DFT results

With r²SCAN+rVV10, we obtain for a lone osmium adatom on the graphene surface a d_min(adatom–C) at the lowest-energy adsorption site of 2.11 Å, a height above the topmost atom of the clean surface at the most stable adsorption site of 1.73 Å, a Bader charge at the lowest-energy site of 0.34 e and an adatom spin moment magnitude (Hirshfeld) at the preferred adsorption site of 1.70 μ_B.